ThNiPb (110) surface (space group F-43m, No. 216), 9.3-Å-thick slab | r2SCAN+rVV10 | VBM depth below vacuum: 3.59 eV
Mg2SSe (110) surface (space group I-42d, No. 122), 10.2-Å-thick slab | HISS | VBM depth below vacuum: 7.13 eV
InGaAl2O6 (001) surface (space group C2/c, No. 15), 7.8-Å-thick slab | DFT-r2SCAN | VBM depth below vacuum: 6.85 eV
MgPbSe2 (11-20) surface (space group R3m, No. 160), 12.0-Å-thick slab | r2SCAN+rVV10 | VBM depth below vacuum: 4.95 eV
MgCdZnTe3 (space group Imm2), (010) surface, 8.9 Å film | HISS | VBM depth below vacuum: 6.22 eV
K2TlVSe4 (001) surface (space group I-42m, No. 121), 7.6-Å-thick slab | DFT-r2SCAN | VBM depth below vacuum: 5.69 eV
antimony(III) sulfide (Sb2S3) (space group P21/c, No. 14), 2D sheet, N = 4 layers | DFT (LDA) | VBM depth below vacuum: 5.74 eV
Na2Cu2ZrS4 (010) surface (space group C2/m, No. 12), 7.4-Å-thick slab | DFT-r2SCAN | VBM depth below vacuum: 4.99 eV
K3BiO4 (space group P-1), (010) surface, 12.3 Å film | DFT-r2SCAN | VBM depth below vacuum: 5.20 eV
Pb3Sn3SeTe5 (110) surface (space group P2/m, No. 10), 11.6-Å-thick slab | MS2 | VBM depth below vacuum: 4.43 eV
InBiSe2 (11-20) surface (space group R3m, No. 160), 8.4-Å-thick slab | HLE17 | VBM depth below vacuum: 5.71 eV
silicon(II) sulfide (SiS) (space group Cmc21, No. 36), 2D sheet, 1 monolayer | r2SCAN+D3(BJ) | VBM depth below vacuum: 5.16 eV
Ca2CdI6 (space group P-31m, No. 162), 2D sheet, N = 4 layers | r2SCAN+D3(BJ) (remark: doubtful: the cell may not be fully relaxed) | VBM depth below vacuum: 6.84 eV
GaAl2AsSb2 (100) surface (space group I-4m2, No. 119), 6.4-Å-thick slab | DFT-HSE06 | VBM depth below vacuum: 5.18 eV
MgSnFeF6 (space group C2), (100) surface, 5.3 Å film | DFT-r2SCAN | VBM depth below vacuum: 4.39 eV
CaTiN2 (space group Pmmn), (100) surface, 9.0 Å film | optB88-vdW | VBM depth below vacuum: 3.95 eV
SrInAlGe2 (11-20) surface (space group P3m1, No. 156), 6.5-Å-thick slab | DFT-HSE06 | VBM depth below vacuum: 4.02 eV
ScSbSe2Te (space group Cm), sheet, 2 layers | rVV10 (remark: doubtful) | VBM depth below vacuum: 4.92 eV
Cs3RbNa2As2 (11-20) surface (space group P3m1, No. 156), 13.5-Å-thick slab | MS-B86bl | VBM depth below vacuum: 2.22 eV
Rb2AgNbS4, slab model of the (010) surface, roughly 14 Å in thickness, outermost S sites occupied by Se | HISS+SOC | VBM depth below vacuum: 5.66 eV
SrV2O6 (space group C2/m), (110) surface, 6.7 Å film | DFT-r2SCAN (remark: doubtful: the cells may differ in a second way, such as a distortion that only some of them made, so their differences needn't come from the stated change) | VBM depth below vacuum: 7.01 eV
zinc diarsenide (ZnAs2) (space group P43212, No. 96), (001) facet, 9.7-Å-thick slab | r2SCAN+D3(BJ)-ATM | VBM depth below vacuum: 4.90 eV
AgAsO3 (space group C2/m), (110) surface, 12.2 Å film | DFT-HSE06 | VBM depth below vacuum: 7.22 eV
ilmenite-type ZnGeO3 (space group R-3), (10-11) surface, 4.1 Å film | DFT (LDA) | VBM depth below vacuum: 6.41 eV
Ga5P3As2 (100) surface (space group Imm2, No. 44), 7.8-Å-thick slab | r2SCAN+D4 | VBM depth below vacuum: 5.44 eV
AlB2N3, 2D sheet | HISS | VBM depth below vacuum: 6.62 eV
BaSrSi (110) surface (space group F-43m, No. 216), 10.9-Å-thick slab | MS-B86bl | VBM depth below vacuum: 2.43 eV
ThCl4 (space group I41/a), (110) surface, 9.1 Å film | r2SCAN+SOC | VBM depth below vacuum: 8.63 eV
Ga5P2Sb3 (100) surface (space group Imm2, No. 44), 8.3-Å-thick slab | r2SCAN+D3(BJ)-ATM | VBM depth below vacuum: 5.05 eV
Pb3Zn2S5 (010) surface (space group C2/m, No. 12), 8.2-Å-thick slab | vdW-DF2 | VBM depth below vacuum: 5.35 eV
PoHgSe2 (space group C2/m, No. 12), 2D sheet, 1 monolayer | MGGAC | VBM depth below vacuum: 5.98 eV
Ta2Cr2O11 (space group R-3m, No. 166), 2D sheet, 1 monolayer | LDA+U | VBM depth below vacuum: 8.49 eV